## NaCu3OS in No. 160
MACE-MPA-0 (machine-learned potential) results
remark: without LO-TO splitting
top optical phonon: 560 cm⁻¹

## MnPtO3 in No. 161
PET-OMat-S (machine-learned potential) results
remark: without LO-TO splitting
top optical phonon: 552 cm⁻¹